DFT results

When a Zn atom (bonded to 4 O; 3.71 Å from the defect) at interstitial H (charge -1; as a hydroxyl; nearest metals Ga at 2.3 Å, Zn at 2.4 Å, Ga at 2.7 Å, Ga at 2.8 Å and Zn at 2.9 Å) in amorphous gallium-zinc oxide (1:2 Ga:Zn) is calculated with r²SCAN (remark: not checked against measurements; a learned potential made the glass; metals trap two of the electrons, and in HSE06 such forms are almost never as stable as charge +1; without the cell's charged background, about 0.2 eV higher per unit of positive charge; with the core hole its sign may differ), the Zn 1s binding energy shift without final-state effects, relative to the Zn average in the defect-free film is -0.09 eV and the Zn 1s BE shift (initial state only, same atom, defective minus pristine) is 0.01 eV.

We ran r²SCAN on a Zn atom (neighbours O at 1.92, 1.98, 2.01 and 2.49 Å; H at 1.68 Å; nearest metal Ga at 2.87 Å; 1.68 Å from the defect) at interstitial H (charge -1; as H on metal; nearest metals Zn at 1.7 Å, Ga at 1.7 Å, Ga at 3.1 Å, Ga at 3.4 Å and Zn at 3.5 Å) in amorphous In-Ga-Zn oxide (In:Ga:Zn = 2:2:1) (remark: not checked against measurements; a learned potential made the glass; usually not the lowest form at this charge; without the cell's charged background, about 0.2 eV higher per unit of positive charge; with the core hole its sign may differ) and found that its Zn 1s binding energy shift without final-state effects, relative to the Zn average in the defect-free film is 0.16 eV and its Zn 1s BE shift (initial state only, same atom, defective minus pristine) is 0.50 eV.

When a Zn atom (bonded to 4 O; to 5 O without the defect; 3.73 Å from the defect) at an O vacancy holding one H (charge -1; as H on metal; the missing O was bonded to 4 In; nearest metals In at 1.9 Å, In at 2.0 Å, In at 2.5 Å, In at 2.7 Å and Ga at 3.6 Å) in amorphous InGaZnO4 of low density (5.53 g/cm³) is calculated with r²SCAN (remark: not checked against measurements; a learned potential made the glass; metals trap two of the electrons, and in HSE06 such forms are almost never as stable as charge +1; includes a lasting rearrangement of the glass; without the cell's charged background, about 0.2 eV higher per unit of positive charge; with the core hole its sign may differ), the Zn 1s binding energy shift without final-state effects, relative to the Zn average in the defect-free film is -0.41 eV and the Zn 1s BE shift (initial state only, same atom, defective minus pristine) is -0.02 eV.

We ran r²SCAN on a Zn atom (bonded to 4 O; 3.62 Å from the defect) at an O vacancy (charge 0; the missing O was bonded to 2 In and 2 Zn; nearest metals In at 1.4 Å, Zn at 2.1 Å, In at 2.7 Å, Zn at 3.2 Å and Zn at 3.3 Å) in amorphous indium-zinc oxide (1:3 In:Zn) (remark: not checked against measurements; a learned potential made the glass; includes a lasting rearrangement of the glass; with the core hole its sign may differ) and found that its Zn 1s binding energy shift without final-state effects, relative to the Zn average in the defect-free film is -0.04 eV and its Zn 1s BE shift (initial state only, same atom, defective minus pristine) is -0.03 eV.